First-principles data

tetragonal Cs$_{3}$Ag$_{2}$ZnF$_{9}$ in P4/mmm was studied in HSE06, where its theoretical band gap equals 0.00 eV. monoclinic Ba$_{6}$RhI$_{3}$Br$_{2}$ in C2/m was studied in HSE06, where its theoretical band gap equals 0.00 eV. Experiment gives Y2Mo3O12 (phase not stated) an optical gap of 4.1 eV (undoped, sol-gel sample, absorbs water, optical absorption). monoclinic Y$_{2}$Mo$_{3}$O$_{12}$ in C2/c was studied in HSE06, where its theoretical band gap equals 4.63 eV. Within HSE06, CoMn2Te4 in C2/m is found to have a theoretical band gap of 0.00 eV. Within HSE06, tetragonal Ba$_{2}$CuZnO$_{4}$ in P4/mmm is found to have a theoretical band gap of 2.22 eV. Rb3(CO3)F in R-3c was studied in GW (G0W0 from r²SCAN), where its theoretical band gap equals 7.08 eV. Within r2SCAN, tetragonal Fr$_{2}$SrTa$_{2}$O$_{7}$ in I4/mmm is found to have a theoretical band gap of 2.58 eV. Ca3Mg2Sb4 in C2/m was studied in HSE06, where its theoretical band gap equals 0.00 eV. Within HSE06, monoclinic Ag$_{4}$Ni$_{2}$F$_{9}$ in C2/c is found to have a theoretical band gap of 0.00 eV. Ba5InTe6 in C2/m was studied in HSE06, where its theoretical band gap equals 0.48 eV. Within HSE06, monoclinic Ru$_{2}$Re(NH$_{3}$)$_{10}$Cl$_{10}$ in C2/m is found to have a theoretical band gap of 2.39 eV. Within HSE06, tetragonal Pd$_{2}$NiSn in P4/mmm is found to have a theoretical band gap of 0.00 eV.